First-principles data

Zr3SSeTe4 (No. 156), (0001)-plane biaxial strain: +1% by rVV10 → lowest zone-center optical phonon frequency (negative if imaginary) 18.83 cm⁻¹
stannite Cu2HgGeTe4 (No. 121) by DFT (PBEsol) → lowest zone-center optical phonon frequency (negative if imaginary) 35.88 cm⁻¹